Simulation summary

crystal, symmetry, case, method, remark, total magnetic moment per atom [μB/atom]
rhombohedral Co3Fe4, R-3m, -, v2-sregTM, -, 2.30
triclinic CoPdAg2F6, P-1, -, r2SCAN, -, 0.30
tetragonal VZr3HfN5, I4mm, "(110) surface plane, t_film = 6.7 Å", r2SCAN, not the ground state, 0.16
Sn2Pd8Pt, -, "(001)-oriented slab, thickness: approx. 12 Å, indexing: ordered cell, substitution: Ni for outermost Pd", HSE12s, -, 0.40
orthorhombic Al6Fe5, Immm, -, PBEsol, -, 0.38
rhombohedral Cu2AgCo, R3m, "(11-20) surface plane, t_film = 3.9 Å", HSE06, -, 0.54
cubic Co4Cr5Mn3Ge4, P-43m, -, MS-PBEl, doubtful, 0.44
orthorhombic MnCaOS, Cmc2_1, "(100) surface plane, t_film = 5.6 Å", HSE06, not the ground state, 1.25
tetragonal MnK2I5, I4mm, "(100) surface plane, t_film = 12.5 Å", HSE06, -, 0.50
orthorhombic Ir7Co5, Cmmm, -, AM05, -, 0.53
tetragonal Zn3Fe2V, P4/mmm, -, r2SCAN, -, 0.89
CoAg3Zn4, P4/mmm, "(110) surface, 6.0 Å film", r2SCAN, -, 0.19
orthorhombic MnZrP, Pnma, "(010) surface plane, t_film = 5.4 Å", HSE12, -, 1.06
orthorhombic Pb4Ca2Eu, Immm, -, PBEsol, -, 1.00
trigonal MnTiSr2Se6, P-3m1, -, HSE06, -, 0.31
tetragonal AlAg2Ti3, P4/mmm, -, r2SCAN, -, 0.47
tetragonal Ga4Co2Ru, I4/mmm, -, r2SCAN, -, 0.09
rock-salt UAs, -, -, HISS, "doubtful: the cells may be in different spin or electronic states, so their differences needn't come from the stated change", 1.44
MgZr3Co2, P4/mmm, "(110) surface, 4.3 Å film", HSE06, -, 0.05
ZrRuCo4, F-43m, -, PBEsol, -, 1.05
tetragonal AlMnSi, P4/nmm, "(001) surface plane, t_film = 17.1 Å", LDA, -, 0.50
rhombohedral SnMnAgTlBr6, R3, -, PBEsol+SOC, -, 0.50
hexagonal AlNi5, P-62m, "(10-10) surface plane, t_film = 11.2 Å", HISS, -, 0.57
monoclinic GaNi8Pt2, C2/m, -, HISS, -, 0.67